Computed values

barium hydride [P6̄2m]
functional: HSE06@PBE
calculated smallest direct gap: 4.400 eV